Calculated properties

Task: estimate the r2SCAN result for Ba3CaPd3Si20 (barium calcium palladium silicide) (space group Pm-3n).
Answer: bulk modulus K 88 GPa